Q: What does MS1 give for Ba7Tl12Zn2S14 [P1] (dopants far apart)?
A: The calculated maximum bandgap in the neighbourhood of the Fermi energy is 1.287 eV and the calculated energy of the lowest unoccupied state relative to the highest occupied state is 1.287 eV.

Experimentally, bulk Sc2O3 (cubic, Ia-3) has a band gap of 6.0 eV.
Task: estimate the DFT-HSE06 result for the (100) surface of Gd2S3-type Sc2O3 [Pnma] (11.2 Å film).
Answer: calculated band gap 4.27 eV

Task: estimate the OFR2 result for the Mo_{Hf} defect in HfPdCuGa [F-43m] (1/8 substitution).
Answer: density of states within about 0.4 eV of the Fermi energy 0.334 states/eV per atom

Q: What does PBEsol+DMFT give for CrRh2Sn [I4/mmm]?
A: The highest long-lived on-site d-electron moment in the paramagnetic (PM) phase is 3.289 Bohr magnetons and the largest instantaneous d-electron local moment is 3.570 Bohr magnetons.